First-principles data

[r²SCAN on r²SCAN+rVV10 geometries] β-Si3N4(0001) with 6.0 NH2 and 6.0 NH per nm², C atom (in a molecule with no bond to the surface; bonded to 2 H, C and Ru; one of 2 alike) of intact adsorbed (2,4-dimethylpentadienyl)(ethylcyclopentadienyl)ruthenium, coverage 0.67 per nm²: ground-state QTAIM charge of C = -0.07 e, net Bader charge of the core-ionized carbon atom, core-hole charge included = -1.16 e, adsorbate Bader electron gain in the core-hole state (overstates charge transfer) = 0.05, range of initial-state C 1s core-level shifts among like atoms (max − min) = 0.14 eV
[HSE06] an O vacancy with added N near the interface of amorphous Al2O3 on amorphous InGaZnO4, 6.4 Å into the amorphous InGaZnO4 from interface 1 (remark: one site in one model; the passivant doesn't stay bonded at the defect; its depth differs with its charge): net spin magnetic moment in charge state +5 = 0.00 Bohr magnetons, N–O bond length, the shortest bond of the N atom, in charge state +5 = 1.230 Å, IAO charge on the nitrogen atom (q = +5) = 0.35 e
[r²SCAN+rVV10] glassy WO3, one Ar atom, at one cell's lowest site, centred 3.15 Å from the nearest atom of the undisturbed glass, closest contact Ar to O 3.19 Å, at rest (remark: a learned potential made the glass; its cells are open ones, with large voids): ω_harm of the guest (highest mode, fixed host) = 70 cm-1, guest harm. vib. freq. (2nd highest, glass fixed) = 40 cm-1, guest harm. vib. freq. (3rd highest, glass fixed) = 20 cm-1
[LAK on r²SCAN geometries] amorphous In-Ga-Zn oxide (In:Ga:Zn = 1:2:1), Ga atom (bonded to 5 O; to 4 O without the defect; 3.11 Å from the defect) at interstitial H (charge -1; as a hydroxyl; nearest metals Ga at 2.3 Å, Ga at 2.3 Å, Zn at 2.8 Å, Zn at 3.0 Å and In at 3.0 Å) (remark: such values missed their lab check; a learned potential made the glass; metals trap two of the electrons, and in HSE06 such forms are almost never as stable as charge +1; includes a lasting rearrangement of the glass): ⁷¹Ga QCC (C_Q) = -20.0 MHz
[DD-RSH-CAM] AlSb in F-43m, Er on Al's site: shortest Er–Sb bond length, q = 0 = 2.90 Å, off-center distance of the Er dopant, charge state 0 = 0.23 Å
[rev-vdW-DF2] reaction ZrCp2Cl2* + AlH3* → ZrCp2Cl* + AlH3Cl* on Al-terminated D023-ZrAl3(110): transition-state Zr–Cl bond length for the bond being broken = 3.13 Å, forming Cl-Al bond distance at the TS = 2.72 Å, magnitude of the imaginary vibrational wavenumber at the saddle point, slab kept rigid = 105 cm-1, net QTAIM charge on the adsorbate in the transition state = -1.85 e, ZPE difference between transition state and initial state = -0.03 eV
[ωB97M-V//ωB97X-D3(BJ)] the gas-phase ligand exchange TaCl5 + Ga(CH3)3 → Ta(CH3)Cl4 + Ga(CH3)2Cl (remark: not checked against measurements): enthalpy change from reactants to products at 298 K = -24.5 kJ/mol, ΔG_r at 1 bar and 100 °C = -30.2 kJ/mol, ΔG_r at 1 bar and 200 °C = -31.9 kJ/mol, ΔG_r at 1 bar and 300 °C = -33.6 kJ/mol, ΔG_r at 1 bar and 400 °C = -35.4 kJ/mol
[DD-PBE0 on HSE06 geometries] m-ZrO2, Sc dopant on a Zr site, charge +1, spin 1, about C1 symmetry, nucleus: O with 1 Sc at 2.16 Å and 2 Zr at 2.19 to 2.26 Å, with the most spin (remark: a lower, rearranged state exists): ¹⁷O A_iso = -20.2 MHz, anisotropic ¹⁷O hyperfine coupling constant b (A∥ = a + 2b) = -60.2 MHz, ¹⁷O quadrupolar coupling constant C_Q = -14.4 MHz, spin-up minus spin-down electron count in the atom's Voronoi cell = 0.814 electrons
[RPBE] Mo at the coincidence interface of Ir(111) with N-terminated TiN(111), one solute atom per 1.02 nm², matched at 16:13 surface cells, rotated by 13.9°, TiN strained by 0.8% and 0.8% (remark: the same calculation in r2SCAN missed its lab check; an idealized interface, with no sites tried inside the TiN): Rice-Wang ΔW_sep per solute, solute retained on the cleaved Ir surface (< 0 embrittling) = -0.22 eV
[binary-encounter-Bethe (BEB) theory on G0W0 levels//ωB97X-D3(BJ)] gaseous ZnH, name: zinc monohydride (remark: not checked against measurements): energy of the electron-impact ionisation cross-section maximum = 68 eV
[PBEsol] Mo in Im-3m, large 1-ML-high island on the (110)-oriented surface, unreconstructed, Wulff shape at 0 K from the step along [1-10], the step along [1-11] and the step along [001] (remark: the same calculation in r2SCAN+rVV10 missed its lab check): island shape anisotropy (largest width over smallest width) = 1.32, L_step/L_total for island edges along [1-10] = 9 %, L_step/L_total for island edges along [1-11] = 73 %, L_step/L_total for island edges along [001] = 17 %
[HSE06 on r²SCAN geometries] amorphous Ga-Zn mixed oxide with a molar Ga-to-Zn ratio of 5:1, O atom (bonded to 3 Ga; to 3 Ga and 1 Zn without the defect; 3.72 Å from the defect) at interstitial H (charge -1; as H on metal; nearest metals Ga at 1.5 Å, Zn at 2.0 Å, Ga at 3.0 Å, Ga at 3.3 Å and Ga at 3.3 Å) (remark: such values missed their lab check; a learned potential made the glass; usually not the lowest form at this charge; includes a lasting rearrangement of the glass; the sign means little, as η is near 1): C_Q (e²qQ/h) of ¹⁷O = -4.60 MHz
[PBEsol on HSE06 geometries] cassiterite (SnO2), pair made of an Al dopant on a Sn site and a Nb dopant on a Sn site, charge +1, spin 1/2, about Cs symmetry, nucleus: Al with 6 O at 1.90 to 2.17 Å, part of the defect, 2.03 Å from the atom with the most spin (remark: the isotropic part lacks core polarization): ²⁷Al isotropic hyperfine coupling constant = -14.6 MHz, axial part b of the aluminum-27 hyperfine interaction (A∥ = A_iso + 2b) = 0.44 MHz
[r²SCAN] dangling bond on a Si atom with two Si-Ge bonds and one Si-O bond near the interface of a HfO2/SiO2 gate stack on Si0.75Ge0.25(001) pseudomorphically strained to Si, 0.4 Å into the Si0.75Ge0.25 from interface 4, the lower (001) face of Si0.75Ge0.25 against SiO2, total charge 0, reaction: Si-H + H2S → Si-SH + H2 (remark: one path at one site in one model; the products have a lower arrangement; only H's modes are counted; not checked against measurements): zero-point energy contribution to the forward reaction barrier for hydrogen (¹H) = -0.114 eV, zero-point vibrational energy (ZPVE) correction to the forward barrier height, deuterium case = -0.080 eV, zero-point energy correction to the reverse barrier for hydrogen = -0.040 eV, ZPE correction to the reverse activation energy (D) = -0.029 eV, ZPE(final state) − ZPE(initial state), H isotope = -0.073 eV, ZPE correction to the reaction energy (D) = -0.052 eV
[RPBE//r²SCAN+rVV10] clean (2×2)-reconstructed InP(111)A surface, reaction GaCl(g) → GaCl* (adsorption of a growth species), 1.80 nm² cell (remark: not checked against measurements): adsorption energy E_ads (negative if bound) = -0.70 eV
[LAK on r²SCAN geometries] amorphous Ga-Zn oxide (Ga:Zn = 1:1), O atom (bonded to 1 Ga and 3 Zn at 1.90 to 2.03 Å), defect-free, quenched sample 3 (remark: such values missed their lab check; a learned potential made the glass): C_Q (e²qQ/h) of ¹⁷O = 2.84 MHz
[r²SCAN-D4//ωB97X-D3(BJ)] gas-phase oxidative addition of CH3OH to RhH(CO)3 to form RhH2(CH3O)(CO)3 (remark: the same calculation in ωB97M-V missed its lab check on activation energies): enthalpy of activation at 298 K (singlet pathway, from separated reactants) = 124.5 kJ/mol
[RPBE//r²SCAN+rVV10] amorphous AlOF, ligand transfer F* + Ga(CH3)3 → CH3* + GaF(CH3)2, which hands CH3 to a top Al atom (originally bonded to 4 F and 2 O), 1.39 nm² cell (remark: r2SCAN+rVV10 missed its lab check on barriers; a higher saddle may lie on the way; a lower path may exist; a more strongly bound state lies off this path; one site of one small amorphous model; the barrier may be largely the molecule's release from another site; the ligand ends on another atom; the starting site has a lower form): effective barrier including desorption, defined as the largest rise from any state to a later state = 1.09 eV
[r²SCAN+rVV10] clean (11-20) surface of GaN, neutral Be atom on Ga's site, 1.14 nm² cell: Bader charge of Be in the topmost layer = 1.73 e, Bader charge of Be in the second atomic layer = 1.73 e, q_Bader(Be), third atomic layer = 1.73 e, net Bader charge of the beryllium atom in the fourth atomic layer = 1.73 e, Bader atomic charge of Be in the fifth atomic layer from the surface = 1.73 e
[r²SCAN with semicore states] amorphous In-Zn mixed oxide with a molar In-to-Zn ratio of 5:1, In atom (bonded to 6 O at 2.06 to 2.50 Å), defect-free, quenched sample 7 (remark: such values missed their lab check, which had only other elements; a learned potential made the glass): ¹¹⁵In quadrupole coupling C_Q (eQV_zz/h) = 297 MHz
[RPBE//r²SCAN+rVV10] fluorinated monoclinic HfO2(-111), with 18.3 F per nm², reaction HfCl* + 3 F* → Hf vacancy + HfF3Cl(g) at a top Hf atom (originally bonded to 6 F; already out on the surface, 6.3 Å from its lattice site), in a rebuilt form of the surface, 1.31 nm² cell (remark: not checked against measurements; the surface has many rebuilt forms, and lower ones may exist; the surface is metastable, as it has a lower form): desorption energy (E_des) of the etch product = 0.80 eV
[HISS] wurtzite GaN in P63mc, Zn on Ga's site next to a vacancy of Ga, net spin 2 μB at charge 0 and 3 μB at charge -1, in a metastable form at charge 0 (remark: the same atoms are lower as another defect; may be a broken-symmetry spin state; the spin is unsure; the carrier's state changes on the way, so the curve is extrapolated; the carrier changes its orbital on the way; from an extrapolated curve; such barriers missed their lab check, and real ones can be far lower): classical electron trapping barrier from configuration-coordinate potential energy curves, defect charge 0 before capture = 1.18 eV
[harmonic transition-state theory on RPBE//rev-vdW-DF2] the reaction WOCl4* → WOCl3* + Cl* on Si-terminated tetragonal WSi2(112) precovered with 6.4 Cl per nm², 1.24 nm² cell (remark: the surface itself rearranges; the layer has a lower arrangement that the search missed; may include a further rebuilding of the surface; only an estimate, as no saddle converged; may be too fast, as any rise to the separated fragments isn't counted; the reactant is unbound in this method, so this means little): log10 of the forward rate constant in s⁻¹ at 200 °C = 4.1, log10 of the forward rate constant in s⁻¹ at 300 °C = 5.6, log10 of the forward rate constant in s⁻¹ at 400 °C = 6.7
[PBEsol] (101) surface of α-cristobalite SiO2 with 4.9 Q³ silanols/nm², band of the Si-O stretch of O bonded to Hf and Si (mixed with the Hf-O stretch of O bonded to Hf and Si; one mode per cell) at the reacting site after the step Hf-O-H* + AlMe3 → Hf-O-AlMe2* + CH4 (earlier: HfCl4 binds at O-H and loses Cl as HCl, then H2O replaces the grafted group's Cl with OH, releasing HCl (three times)), 1.6 nm² cell (remark: such values missed their lab check in r2SCAN+rVV10; the product may have lower forms): vibrational frequency in the harmonic approximation = 1006 cm-1